DFT results

Formula  Symmetry  System  Method  Remark  Result
monoclinic Cd<sub>5</sub>ZnS<sub>5</sub>Se  Cm  neutral cadmium vacancy defect (Vac<sub>Cd</sub>) (site 2 of 5), 36-atom host supercell, chemical potentials taken from the elemental phases  MACE-MPA-0 (machine-learned potential)  -  formation enthalpy 2.54 eV
trigonal PtSeTe  P3m1  neutral platinum vacancy defect (Vac<sub>Pt</sub>) (site 3 of 5), 45-atom host supercell, chemical potentials taken from the elemental phases  PET-OMat-S (machine-learned potential)  doubtful: it includes the strain energy of another functional's geometry  formation enthalpy 2.18 eV
TiCoSi  P31m  Rh substituting for Ti, 1 in 9  r2SCAN+SOC  -  density of electronic states g(E) within roughly 0.4 eV on either side of the Fermi level 0.636 states/eV per atom
tetragonal Pd<sub>5</sub>ZnBi  P4/mmm  substitutional antimony impurity at the bismuth site (Sb<sub>Bi</sub>), 1 out of 4  DFT (PBEsol)  -  substitutional energy -0.65 eV
tetragonal EuFCl (100) surface  P4/nmm  6.0 Å slab  DFT (PBEsol)  -  net magnetic moment μ 2.33 μB per atom
hexagonal BaZn (10-10) surface  P6<sub>3</sub>/mmc  12.0 Å slab  r2SCAN+SOC  -  density of electronic states g(E) within roughly 0.2 eV on either side of the Fermi level 0.857 states/eV per atom
Zr6FeGaSn  P-6  -  GAM  -  E<sub>form</sub> -0.32 eV/atom
Ba2NiPd3P8  P-4m2  -  DFT (r2SCAN)  -  V/N 19.3 Å3/atom
trigonal PbMn<sub>2</sub>Cl<sub>6</sub> (10-11) surface  P-31m  12.4 Å slab  PBEsol+DMFT  -  calculated bandgap energy 3.86 eV
tetragonal TaNb<sub>2</sub>Mo<sub>5</sub> (100) surface  I4/mmm  9.0 Å slab  rMS-RPBEl  doubtful: it includes the strain energy of another functional's geometry  γ<sub>surf</sub> 2.79 J/m^2
trigonal Cd<sub>3</sub>Hg<sub>3</sub>S<sub>5</sub>Te  P3m1  neutral cadmium vacancy defect (Vac<sub>Cd</sub>) (site 2 of 3), 36 atoms/cell  DFT (r2SCAN)  -  calculated E<sub>LUMO</sub> − E<sub>HOMO</sub> 0.000 eV
KScSe2  R3m  (11-20) surface, 5.9 Å film  DFT (r2SCAN)  -  calculated bandgap energy 1.61 eV
tetragonal CrCo<sub>2</sub>Zn<sub>2</sub>  I4/mmm  neutral zinc vacancy defect (Vac<sub>Zn</sub>), 25-atom host supercell, chemical potentials taken from the elemental phases  DFT (r2SCAN)  -  formation enthalpy 1.28 eV
orthorhombic CaZn<sub>2</sub>AlSi (010) surface  Imm2  12.3 Å slab  DFT (r2SCAN)  -  calculated bandgap energy 0.00 eV
Co  Fm-3m  Hf substituting for Co, 1 in 27  DFT (PBEsol)  -  substitutional energy -0.06 eV
rhombohedral Co<sub>2</sub>Cu<sub>2</sub>Al  R-3m  substitutional lead impurity at the aluminum site (Pb<sub>Al</sub>), 1 out of 7  DFT (PBEsol)  doubtful: the cells may be in different spin or electronic states, so their differences needn't come from the stated change  density of electronic states g(E) within roughly 0.4 eV on either side of the Fermi level 0.901 states/eV per atom; net spin magnetization integrated over the cell 13.91 μB